Computed values

Within r²SCAN, Ru5Ge2Si3 [P4/mmm] is found to have a mean atomic volume of 12.9 Å3/atom.

ordered RbMg0.5Cd0.5F3 [#225] (biaxial ε_∥ = +0.75%, (001) plane) was studied in r²SCAN, where its calculated energy gap equals 5.98 eV.

PdPtHf4 [#123] (-1.2% [001] uniaxial strain) was studied in GGA-PBEsol, where its mean atomic volume equals 18.8 Å3/atom.

Within GGA-PBEsol, ordered RuCuZn1.5Cd0.5 [#69] (+2% (001) biaxial strain, out-of-plane dimension fixed) (remark: without LO-TO splitting) is found to have a top zone-centre optical mode of 268 1/cm.

AgNa2LiI4 [#121] was studied in HSE (remark: doubtful: it includes the strain energy of another functional's geometry), where its ΔH_mix relative to LiAg3I4 (I-42m) and LiNa3I4 (I-42m) equals 5.078 meV atom⁻¹.

HgZnS2 [Cm] was studied in r²SCAN, where its softest optical mode frequency at q = 0 (negative if unstable) equals 21.76 1/cm.

MgMnPd4Au2N2 [I4/mmm] was studied in AM05 (remark: not the ground state), where its total magnetic moment per atom equals 0.35 μB/atom.

Within GGA-PBEsol, In6AlP7 [I-4m2] is found to have a softest optical mode frequency at q = 0 (negative if unstable) of 43.23 1/cm.